crystal	symmetry	system	method	remark	result
Cr$_{3}$B$_{4}$	Immm, No. 71	-	r²SCAN	-	density of electronic states g(E) within roughly 0.2 eV on either side of the Fermi level 0.596 states/eV per atom
ordered NiSn$_{0.5}$Ge$_{1.5}$	Pn$\bar{3}$m, No. 224	-	AM05	-	volume per atom 16.4 Å3/atom
Cu$_{2}$CrS$_{4}$	I$\bar{4}$2m, No. 121	at 2 GPa	rVV10	-	lowest ω$_{opt}$(Γ) (< 0 if imaginary) 91.36 1/cm
ordered InP$_{0.5}$As$_{0.25}$Sb$_{0.25}$	I$\bar{4}$2m, No. 121	-	GFN1-xTB (tight binding)	without LO-TO splitting	maximum zone-center phonon frequency (no LO-TO splitting) 322 1/cm
ordered SnS$_{0.25}$Se$_{0.5}$Te$_{0.25}$	R3m, No. 160	on the lattice of Ge4SSe2Te	HSE06	-	density of electronic states g(E) within roughly 0.2 eV on either side of the Fermi level 0.123 states/eV per atom
Mg2AlTaO6	Fm-3m	-	RPA@r²SCAN	-	formation energy from the elements -2.73 eV atom⁻¹
BaAu$_{2}$SnS$_{2}$Se$_{2}$	C2, No. 5	-	PBEsol	-	calculated energy gap 0.57 eV
TaZrMn$_{4}$	F$\bar{4}$3m, No. 216	on the lattice of HfZrMn4	r²SCAN-L	-	net magnetization 0.81 μB/atom
BaSrScNbO$_{6}$	Cm, No. 8	+1% biaxial strain in the (001) plane, other dimensions held	rVV10	-	calculated energy gap 2.85 eV
YSc2InN4	Pmmm	+0.75% biaxial strain in the (010) plane	TM	-	ΔE vs. the undeformed cell 1.500 meV/atom; mean biaxial stress (tension positive) 2.822 GPa
ordered Mg$_{0.25}$Hg$_{0.75}$Se$_{0.25}$Te$_{0.75}$	Cm, No. 8	-	MACE-MPA-0+D3(BJ) (machine-learned potential)	-	formation energy from the elements -0.28 eV atom⁻¹
Sc$_{2}$SbAsO$_{6}$	R3m, No. 160	-	HSE06	-	calculated minimum direct band gap 5.225 eV; hole effective mass (harmonic mean over directions) 2.413 m0
CaGa$_{2}$SiPN$_{3}$	Cm, No. 8	-	r²SCAN	-	mass density 4.210 g/cc; mean NN distance 1.929 angstrom; a 7.106 angstrom; length of lattice vector b 7.254 angstrom; c-axis length 5.383 angstrom; interaxial angle β in the conventional cell 127.1 deg
Ge$_{2}$P$_{3}$N	P2$_{1}$, No. 4	-	PBEsol	-	calculated energy gap 0.00 eV
Hf$_{3}$N	P6$_{3}$22, No. 182	-	MS-B86bl	-	formation energy from the elements -0.92 eV atom⁻¹
AlZn$_{3}$	Pm$\bar{3}$m, No. 221	on the lattice of AlPd3	HSE06	-	calculated energy gap 0.00 eV